Calculated properties

According to DFT-LDA, Pb2CdSSe2 (010) (space group Imm2) (d_slab = 8.9 Å) (remark: doubtful: it includes the strain energy of another functional's geometry) has a surface energy of 0.36 J/m².